First-principles data

Calculations on In2 cluster on Pt(111) (lowest-energy geometry found, no chemical reaction with the support) with r2SCAN+rVV10 (remark: this method missed its lab check; the program warned about an electronic state) yield an average adatom–adatom binding energy per atom of the cluster, isolated-adatom reference (positive = attractive) of -0.05 eV, an E_(N−1) + E1 − EN (adsorbed clusters and isolated adatom) of -0.10 eV and an E_bind per atom, free-atom reference (positive = stable) of 4.12 eV.
Calculations on the surface reaction CHCHCCHC_ads → CHCCHC_ads + CH_ads over Rh(100) with r2SCAN+rVV10//rev-vdW-DF2 (remark: not checked against measurements) yield a ΔE of reaction with adsorbates at infinite separation of -0.67 eV.
With HSE06, we obtain for a P vacancy near the interface of pseudomorphic In0.5Ga0.5P on GaAs(001) (0.7 Å into the In0.5Ga0.5P from interface 1, at a site bonded to 3 Ga + 1 In) (remark: one site in one model; one charge is only metastable; includes a wider rearrangement of the stack; not converged with the cell's size; this method missed its lab check) an energy of the -2/-3 transition level relative to the valence-band edge of In0.5Ga0.5P of 1.61 eV and an EC − Et (-2/-3, In0.5Ga0.5P) of 0.15 eV.
Calculations on the gas-phase oxidative addition Mo(CH2CHCH2)Cp(CO) + HCl → MoH(CH2CHCH2)CpCl(CO) with ωB97M-V//ωB97X-D3(BJ) (remark: this method missed its lab check on transition metals' reaction enthalpies; a species has a lower, rearranged form; the path may end in a higher isomer of the product) yield an enthalpy of reaction at 298 K of -132.0 kJ/mol, a reaction Gibbs free energy (T = 100 °C, p = 1 bar) of -75.6 kJ/mol, a reaction Gibbs free energy (T = 200 °C, p = 1 bar) of -60.2 kJ/mol, a reaction Gibbs free energy (T = 300 °C, p = 1 bar) of -44.8 kJ/mol and a reaction Gibbs free energy (T = 400 °C, p = 1 bar) of -29.5 kJ/mol.